Within r2SCAN-D4//ωB97X-D3(BJ), gaseous MnEt(CO)5 (name: pentacarbonyl(ethyl)manganese) (remark: not checked against measurements) is found to have an adiabatic electron affinity E_ea of 0.83 eV and an anion vertical detachment energy of 2.19 eV. Within ωB97M-V//ωB97X-D3(BJ), gaseous AgCl (name: silver monochloride) is found to have an adiabatic electron affinity E_ea of 1.42 eV.